* calcium digermanide (No. 164): LDA shear modulus (Hill average) 28.49 GPa, Young's modulus (Hill average) 73.22 GPa, energy relative to the R-3m structure 12.15 meV/atom, Poisson's ratio (Hill average) 0.285, longitudinal speed of sound in a polycrystal 4.490 km/s, transverse speed of sound in a polycrystal 2.463 km/s